Computed values

| Formula | Space group | Theory | Volume [Å³ per atom] |
|---|---|---|---|
| ZrTiO4 | I-4m2 | DFT (PBE) | 13.1 |
| rhombohedral PdNiCo6Si8 | R3 | r2SCAN meta-GGA | 11.0 |
| monoclinic Ge3SiC | Cm | DFT-LDA | 17.0 |
| trigonal AlTi2La3O9 | P-3m1 | DFT (PBE) | 12.0 |